Simulation summary

Task: estimate the DFT (PBEsol) result for a neutral Zn-on-Zr antisite (13-fold site) in Zr6FeZn (C2/m) (32-atom cell).
Answer: density of states within about 0.4 eV of the Fermi level 0.973 states/eV per atom, spin polarisation near the Fermi level 0.87 %, net spin moment of the cell 1.446 μB and largest spin moment on one atom 0.698 μB

Task: estimate the HSE12s result for a substitutional Pt impurity at the Ti site in NiAs-type SeTi (1-in-18 replacement).
Answer: density of states within about 0.4 eV of the Fermi level 0.485 states/eV per atom

Task: estimate the DFT-LDA result for a neutral native Mo interstitial in Mo3Se6TaTe2 (P1) (24 atoms/cell) (remark: doubtful: the cells may differ in a second way, such as a distortion that only some of them made, so their differences needn't come from the stated change).
Answer: density of states within about 0.4 eV of the Fermi level 0.309 states/eV per atom

Task: estimate the MS-PBEl result for a substitutional Si impurity at the C site (site 3 of 4) in C3Hf2Ti (P-3m1) (1-in-24 replacement).
Answer: density of states within about 0.4 eV of the Fermi level 0.160 states/eV per atom

Q: What does r²SCAN+rVV10 give for Pt substituting for Pd (site 3 of 4) in Pd20Te7 (R-3) (1 in 20)?
A: The density of states within about 0.4 eV of the Fermi level is 0.431 states/eV per atom.

Task: estimate the r²SCAN+SOC result for a substitutional Pb impurity at the In site (next to 4 In and 3 Ni) in In14Ni3Pd3 (R3m) (1-in-28 replacement) (remark: doubtful: the k-mesh, or the interpolation on it, may be too coarse).
Answer: density of states within about 0.4 eV of the Fermi level 0.236 states/eV per atom

Q: What does MS1 give for Al5CuRh6 (C2/m)?
A: The density of states within about 0.4 eV of the Fermi level is 0.274 states/eV per atom.

Q: What does HSE06 hybrid DFT give for a substitutional Pb impurity at the Bi site in BiPtSe (P213) (1-in-8 replacement)?
A: The density of states within about 0.4 eV of the Fermi level is 0.359 states/eV per atom.

Task: estimate the HSE06 hybrid DFT result for a substitutional In impurity at the Au site in AuCa2Pd3Si4 (P-4m2) (1-in-4 replacement).
Answer: density of states within about 0.4 eV of the Fermi level 0.353 states/eV per atom

Q: What does HSE06 hybrid DFT give for a substitutional La impurity at the Y site (next to 4 Pt and 8 Si) in PtSi3Y2 (Fmmm) (1-in-8 replacement)?
A: The density of states within about 0.4 eV of the Fermi level is 0.302 states/eV per atom.

Task: estimate the DFT (PBEsol) result for the neutral Fe vacancy (next to 3 Fe and 7 Ga) in Fe5Ga7Zr (Cm) (26 atoms/cell).
Answer: density of states within about 0.4 eV of the Fermi level 0.651 states/eV per atom, spin polarisation near the Fermi level -17.75 %, net spin moment of the cell 14.84 μB and largest spin moment on one atom 2.133 μB

Q: What does r2SCAN meta-GGA give for a substitutional Pt impurity at the Au site (next to 2 Au and 10 Ni) in Au3Ni13 (Amm2) (1-in-6 replacement)?
A: The density of states within about 0.4 eV of the Fermi level is 1.123 states/eV per atom, the net spin moment of the cell is 18.57 μB and the largest spin moment on one atom is 0.799 μB.

Q: What does DFT (PBEsol) give for a neutral native Au interstitial in AlAu3Sr2Zn4 (P-4m2) (30 atoms/cell) (remark: doubtful: it relaxed to a cell whose proportions differ from the given one's by over 8%)?
A: The density of states within about 0.4 eV of the Fermi level is 0.433 states/eV per atom.

Q: What does DFT (PBEsol) give for a substitutional Nb impurity at the Mo site (next to 8 Mo and 4 Ni) in CuMo9NiPt (P4mm) (1-in-36 replacement)?
A: The density of states within about 0.4 eV of the Fermi level is 0.782 states/eV per atom.

Q: What does DFT (PBEsol) give for the neutral Si vacancy in CoRuSi2Ta2 (R-3m) (24 atoms/cell)?
A: The density of states within about 0.4 eV of the Fermi level is 0.667 states/eV per atom.

Q: What does HSE06 hybrid DFT give for a substitutional Cu impurity at the Ni site in GaNi2Sc3 (P4/mmm) (1-in-8 replacement)?
A: The density of states within about 0.4 eV of the Fermi level is 0.465 states/eV per atom.

Task: estimate the optB86b-vdW result for Re substituting for Cr in AlB2-type CrB2 (P6/mmm) (1 in 8).
Answer: density of states within about 0.4 eV of the Fermi level 0.647 states/eV per atom, spin polarisation near the Fermi level 40.10 %, net spin moment of the cell 9.486 μB and largest spin moment on one atom 1.544 μB

Q: What does r²SCAN+rVV10 give for the neutral Ni vacancy in Fe2Ir9Ni (P4/mmm) (48 atoms/cell)?
A: The density of states within about 0.4 eV of the Fermi level is 1.027 states/eV per atom, the spin polarisation near the Fermi level is 14.89 %, the net spin moment of the cell is 30.66 μB and the largest spin moment on one atom is 3.201 μB.

Q: What does r2SCAN meta-GGA give for a neutral Ni antisite on the Si site (next to 1 Ni, 3 Si and 3 Ti) in NiSi4Ti (C2/m) (36 atoms/cell)?
A: The density of states within about 0.4 eV of the Fermi level is 0.350 states/eV per atom.

Q: What does DFT (PBEsol) give for Lu substituting for Y in YRhPtSi2 (Cmme) (1 in 6)?
A: The density of states within about 0.4 eV of the Fermi level is 0.358 states/eV per atom.

Task: estimate the rVV10 result for a substitutional Sb impurity at the Nb site (site 1 of 2) in NbSe2 (P63/mmc) (1-in-12 replacement).
Answer: density of states within about 0.4 eV of the Fermi level 0.640 states/eV per atom

Q: What does HSEsol give for HfN4Ti2 (Cmcm)?
A: The density of states within about 0.4 eV of the Fermi level is 0.032 states/eV per atom.

Task: estimate the vdW-DF2 result for a substitutional Sn impurity at the Co site in L12 Co3Ta (Pm-3m) (1-in-24 replacement).
Answer: density of states within about 0.4 eV of the Fermi level 1.045 states/eV per atom

Task: estimate the HSE06 hybrid DFT result for FeHf5Sb2 (C2/c).
Answer: density of states within about 0.4 eV of the Fermi level 0.631 states/eV per atom

Task: estimate the HSE06 hybrid DFT result for a neutral Mo-on-Ti antisite (10-fold site) in Ti3WMo2B4 (Amm2) (30-atom cell).
Answer: density of states within about 0.4 eV of the Fermi level 0.222 states/eV per atom

Q: What does vdW-DF2 give for HfNiPt2Si4 (Pm)?
A: The density of states within about 0.4 eV of the Fermi level is 0.358 states/eV per atom.

Task: estimate the DFT-LDA result for Ti6Ru7Al16 (Fm-3m).
Answer: density of states within about 0.4 eV of the Fermi level 0.776 states/eV per atom

Task: estimate the DFT (PBEsol) result for the neutral Co vacancy (site 3 of 4) in Co8MoNb2Ta (Cm) (36 atoms/cell).
Answer: density of states within about 0.4 eV of the Fermi level 1.422 states/eV per atom and largest spin moment on one atom 0.000 μB

Task: estimate the DFT (PBEsol) result for a substitutional F impurity at the O site in BaO3Ru (P63mc) (5.56% F doping).
Answer: density of states within about 0.4 eV of the Fermi level 0.565 states/eV per atom

Q: What does DFT (PBEsol) give for Ag2CuY3 (P4/mmm) (remark: doubtful)?
A: The density of states within about 0.4 eV of the Fermi level is 0.785 states/eV per atom.

Q: What does HSE06 hybrid DFT give for the neutral Nb vacancy (site 2 of 4) in InNb15 (Pm-3m) (32 atoms/cell)?
A: The density of states within about 0.4 eV of the Fermi level is 0.864 states/eV per atom.

Q: What does rVV10 give for a substitutional Sr impurity at the Y site in Rh3Y2Zr (P-3m1) (1-in-12 replacement)?
A: The density of states within about 0.4 eV of the Fermi level is 0.616 states/eV per atom.